Calculated properties

TiTaN (P3m1) was studied in RPBE, where its cell volume per atom equals 13.2 Å³ per atom.
Within GW (G0W0 from PBE), 2H-SiC (P63mc) (+2.4% uniaxial strain along [0001]) is found to have a calculated electronic band gap of 2.97 eV. In the lab, unstrained SiC (2H, P63mc) shows a band gap of 3.2 eV.